Computed values

Formula  Symmetry  System  Functional  Remark  Result  measured
orthorhombic AgCu  Cmmm  -  DFT (r2SCAN)  -  density of states N(E) averaged over approximately EF ± 0.2 eV 0.274 states/eV per atom  -
hexagonal Hf6Zr2Mn  P-62m  yttrium incorporated on the zirconium sublattice (Y_{Zr}), site fraction 1/6  DFT (PBEsol)  -  density of states N(E) averaged over approximately EF ± 0.4 eV 1.138 states/eV per atom  -
bixbyite In2O3  Ia-3  Mn substituting for In (site 1 of 2), 1 in 16  DFT (r2SCAN)  -  total spin magnetic moment of the cell 4 μ_B; maximum local spin moment 3.548 μ_B  -
tetragonal Sr2Fe2OSe2F2  I4/mmm  (100) surface plane, 6.0 Å thick layer  DFT (PBEsol)  -  density of states N(E) averaged over approximately EF ± 0.2 eV 0.480 states/eV per atom; near-EF spin polarization -57.81 %; maximum local spin moment 3.052 μ_B  -
monoclinic Ba4Au3  C2/m  -  PBEsol+D3(BJ)  doubtful: it includes the strain energy of another functional's geometry  formation energy per atom -0.44 eV atom⁻¹  -
trigonal CdHgTe2  P3m1  (11-20) surface plane, 6.9 Å thick layer  DFT (r2SCAN)  -  ionization potential (IP) 5.51 eV  -
triclinic KCr3O8  P-1  neutral missing chromium atom (V_{Cr}) (4-fold site), pure-element reservoirs, 36-atom supercell  hybrid DFT (HSE06)  -  E_form 9.38 eV  -
orthorhombic KAuSe  Cmcm  (100) surface plane, 9.7 Å thick layer  DFT (PBEsol)  -  ionization potential (IP) 4.38 eV  -
monoclinic In3Al2N3P2  Cm  -  PET-MAD-S 1.6 (machine-learned potential)  -  bulk modulus B0 113 GPa  -
monoclinic HfSnS2Se2  C2/m  antimony incorporated on the tin sublattice (Sb_{Sn}) (next to 4 S and 2 Se), site fraction 1/4  rVV10  doubtful: it relaxed to a cell whose proportions differ from the given one's by over 8%  total spin magnetic moment of the cell 0.553 μ_B; maximum local spin moment 0.068 μ_B  -
monoclinic CuAlSSe  Cc  (010) surface plane, 3.8 Å thick layer  HISS  -  theoretical Eg 4.14 eV  -
orthorhombic CdZnS2  Pna21  (100) surface plane, 10.2 Å thick layer  hybrid DFT (HSE06)  -  theoretical Eg 2.82 eV  -
BaAu3Ge  P4/nmm  -  DFT (LDA)  -  density of states N(E) averaged over approximately EF ± 0.4 eV 0.361 states/eV per atom  -
hexagonal Mg2Cu3Ge  P63/mmc  lithium incorporated on the magnesium sublattice (Li_{Mg}), site fraction 1/12  DFT (r2SCAN)  -  lattice constant a 5.012 angstrom; unit cell dimension c 7.955 angstrom; average nearest-neighbor distance at the 16-coordinate dopant site 2.926 angstrom; relative change in mean atomic volume -0.448 %  -
tetragonal MgHfZr6  P4/mmm  neutral zirconium-on-hafnium antisite defect (Zr_{Hf}), pure-element reservoirs, 32-atom supercell  r2SCAN-L  doubtful: it includes the strain energy of another functional's geometry  E_form 0.02 eV  -
GeSe  R-3m  -  rVV10  -  lattice constant a 3.859 angstrom; unit cell dimension c 23.54 angstrom; mass per unit volume 4.976 g/cm3; average nearest-neighbor distance 2.609 angstrom; average distance between Se and its 3 nearest neighbours 2.609 angstrom  GeSe (orthorhombic, Pnma): density = 5.6 g/cm³ (298 K)